Computed values

reduced-density amorphous InGaZnO<sub>4</sub> (ρ = 5.24 g cm⁻³), Ga atom (neighbours O at 1.82, 1.88 and 1.89 Å; H at 1.63 Å; nearest metal Zn at 3.16 Å; 1.63 Å from the defect) at an O vacancy holding one H (charge +1; as H on metal; the missing O was bonded to 2 Ga and 1 Zn; nearest metals Ga at 1.7 Å, Zn at 1.8 Å, Ga at 2.8 Å, Zn at 3.4 Å and Ga at 3.7 Å) / HSE06 on r2SCAN geometries (remark: such values missed their lab check; a learned potential made the glass; the structure isn't a minimum in HSE06; includes a lasting rearrangement of the glass) / nuclear quadrupole coupling constant C_Q of ⁷¹Ga 10.0 MHz / EFG asymmetry parameter η 0.81